With r2SCAN+rVV10, we obtain for monoclinic (P21/c) Hf0.5Zr0.5O2 with N on 9.38% of the anion sites and compensating vacancies on 4.69% of the O sites (stress-free, one quasi-random Hf16Zr16O55N6 cell) a monoclinic angle β of 99.3 deg and a volume per cation of 34.86 Å^3.